Computed values

At the DFT (PBEsol) level, Sc3In2AlN6 in C2/m (-2.4% biaxial strain in the (001) plane) shows a calculated minimum direct band gap of 1.381 eV.
At the DFT (PBEsol) level, Zn3TeO6 in R3 (-2.4% biaxial strain in the (0001) plane) shows a strain perpendicular to the (0001) plane of 2.278 %.
At the PBE+SOC level, InAlN2 in R-3m (+0.5% biaxial strain in the (0001) plane) shows a calculated E_g of 1.9 eV. When Al0.5In0.5N (alloy, wurtzite, P63mc) is measured, the optical gap is 2.56 eV (film, sputtered on sapphire, degenerate n-type 10^20-10^21 cm-3, Burstein-Moss shifted).
At the DFT (PBEsol) level, Pb2ZrNbO6 in P4/mmm (+3% uniaxial strain along [001]) shows an atomic volume of 14 Å³ per atom.
According to LDA (VWN), TaPtGe in P4/nmm (at 4 GPa) has a density of electronic states g(E) within roughly 0.2 eV on either side of the Fermi level of 0.666 states/eV per atom.
At the MACE-MPA-0 (machine-learned potential) level, Ta2Nb3C2N3 in Amm2 (+1.2% biaxial strain in the (001) plane) shows an energy relative to the unstrained structure of 6.412 meV atom⁻¹ and a half-trace of the in-plane stress tensor (compression negative) of 7.480 GPa.
At the DFT-LDA level, SnSiO4 in F-43m shows an enthalpy of formation of -2.2 eV atom⁻¹.
According to r2SCAN meta-GGA, oldhamite (CaS) (-0.75% biaxial strain in the (001) plane) has a calculated E_g of 2.8 eV. Experiment gives unstrained CaS (NaCl type, Fm-3m) a band gap of 4.43 eV (single crystal, 2 K, indirect, X conduction band to Gamma valence band).
According to DFT (PBE), Fe4Co8GaSi3 in R-3m has an enthalpy of formation of -0.3 eV atom⁻¹.
According to DFT (PBE), Ni2GeSi in Pmm2 (+1% uniaxial strain along [100]) has a calculated E_g of 0.0 eV.
At the DFT (PBEsol) level, Ti5Ge3 in P63/mcm (-3% biaxial strain in the (11-20) plane) shows a calculated E_g of 0.0 eV. Measurements on unstrained Ti5Ge3 (P63/mcm) find a band gap of 0 eV (metallic, no gap).
According to DFT (PBE), Zr3Mg in Pm-3m has a crystal density of 5.518 g/cm^3, an average nearest-neighbor distance of 3.165 Å, a lattice constant a of 4.476 Å and an avg. NN distance at the Mg site (12 neighbors) of 3.165 Å.